First-principles data

The (010) surface plane of monoclinic Au₂La₂Ni [C2/m] (8.0 Å thick layer) was studied in PBEsol, where its work function φ equals 3.31 eV.

Within BLYP, the (010) surface of La6Ag5Al [Cmmm] (8.0 Å film) is found to have a work function φ of 2.05 eV.